DFT results

[MACE-MPA-0 (machine-learned potential)] rhombohedral Ti3Nb2N5 (space group R-3m, no. 166): energy of formation = -1.47 eV per atom
[WC] trigonal Sr3Nb2TiO9 (space group P-3m1, no. 164) (remark: doubtful: it includes the strain energy of another functional's geometry): energy of formation = -3.07 eV per atom